Simulation summary

harmonic transition-state theory on r2SCAN+rVV10//rev-vdW-DF2 run on the reaction AlH(acac)* → Al(acac)* + H* on Al/Ir-terminated IrAl(110), acac: acetylacetonate (remark: the same calculation in rev-vdW-DF2 missed its lab check on barriers; a bond is so stretched that an adsorbate may be little more than its pieces) finished: log10 of the forward rate constant in s⁻¹ (200 °C) = 11.6, log10 of the forward rate constant in s⁻¹ (300 °C) = 11.9, log10 of the forward rate constant in s⁻¹ (400 °C) = 12.1
PBEsol ΔSCF on r2SCAN+rVV10 geometries run on Ru(0001) slab with an ordered (2×2) overlayer of O adatoms in threefold hcp positions (¼ monolayer), Br atom (bonded to 3 Ru of the surface) of reacted HBr (split into Br (on Ru) and H (on Ru)), surface coverage 0.99 nm⁻² (remark: not checked against measurements; other products may be lower) finished: core-level Br 3d5/2 binding-energy shift (relative to Br bonded to H in gaseous HBr, after adding the adsorbate-free surface's work function) = -2.84 eV
LC-ωPBE-D3(BJ)/SMD//B3LYP-D4 with no outer waters run on aqueous-phase complex formation equilibrium [Ru(H₂O)₆]³⁺ + H₂PO₄⁻ ⇄ [Ru(H₂PO₄)(H₂O)₅]²⁺ + H₂O, ligand, in any protonation state: phosphate (remark: the same calculation in ωB97M-V/SMD missed its lab check; the method's mean absolute error on like measurements is 8.8 log units) finished: log10 of the binding constant at 25 °C = 11.4
TASK run on vacant O site near the interface of the HfO₂/SiO₂ stack on the (001) face of Si, 2.6 Å into the amorphous SiO2 from interface 3, the second interface of SiO2 with HfO2, at a site bonded to 1 Hf + 1 Si (remark: one site in one model; the same calculation in HSE06 missed its lab check) finished: effective correlation energy U (charge +1) = 0.15 eV